Computed values

HISS run on vacant O site with nitrogen introduced, located close to where amorphous Al2O3 meets the (001) face of bixbyite In2O3, 7.3 Å into the bixbyite In2O3 from interface 1 (remark: one site in one model; the defect moves or rebonds away from this site; an unsure charge correction; not checked against measurements) finished: Eb(N) (isolated-atom reference, EF = EV of bixbyite In2O3, positive if bound) = 6.37 eV, BE w.r.t. free N atom (positive = bound, midgap EF in bixbyite In2O3) = 1.85 eV
r2SCAN run on an O vacancy with added N near the interface of amorphous HfO2 on amorphous In2O3, 0.0 Å into the amorphous HfO2 from interface 1 (remark: one site in one model; a lower state of another sort isn't counted; a lower structure may be missing; the defect moves or rebonds away from this site; includes a wider rearrangement of the stack; not checked against measurements) finished: energy released on binding a free N atom, with the Fermi level at mid-gap of amorphous In2O3 = 3.01 eV
HSE06 run on O vacancy with added N near the amorphous HfO2/amorphous InGa3Zn2O8 interface, 0.7 Å into the amorphous InGa3Zn2O8 from interface 1 (remark: one site in one model; a nearby site is lower; a lower state of another sort isn't counted; a lower structure may be missing; includes a wider rearrangement of the stack; an unsure charge correction; not checked against measurements) finished: binding energy Eb referenced to an isolated N atom, positive for a bound state, for the Fermi level at the valence band maximum of amorphous InGa3Zn2O8 = 10.34 eV, energy released on binding a free N atom, with the Fermi level at mid-gap of amorphous InGa3Zn2O8 = 6.05 eV